{"formula": "trigonal lanthanum scandium neptunium oxide (LaScNpO₆)", "sg": "P3̄1c, no. 163", "xc": "r2SCAN meta-GGA", "site moments (Np) [μB]": 1.01, "site moments (O) [μB]": -0.04}
{"formula": "monoclinic CoAl₄B₂O₁₀", "sg": "P2₁/c, no. 14", "xc": "r2SCAN+U", "site moments (Co) [μB]": 2.56}
{"formula": "monoclinic yttrium rhodium oxide (Y₅Rh₂O₁₂)", "sg": "C2/m, no. 12", "xc": "r2SCAN meta-GGA", "site moments (Rh) [μB]": 0.70}
{"formula": "FeAuTe4", "sg": "C2/m", "xc": "r2SCAN+rVV10", "site moments (Fe) [μB]": 2.84}
{"formula": "Hf2ZrCo3", "sg": "Cmmm", "xc": "r2SCAN meta-GGA", "site moments (Hf) [μB]": -0.19, "site moments (Zr) [μB]": -0.20}
{"formula": "orthorhombic FePd₆Cu₅ intermetallic", "sg": "Cmmm, no. 65", "xc": "r2SCAN meta-GGA", "site moments (Fe) [μB]": 3.55}
{"formula": "trigonal lithium lead molybdenum fluoride (LiPbMoF₆)", "sg": "P3̄1c, no. 163", "xc": "r2SCAN+U", "site moments (Mo) [μB]": 1.75}
{"formula": "orthorhombic Zr₂Co₃Ni₄ intermetallic", "sg": "Fmmm, no. 69", "xc": "r2SCAN meta-GGA", "site moments (Zr) [μB]": -0.17, "site moments (Ni) [μB]": 0.16}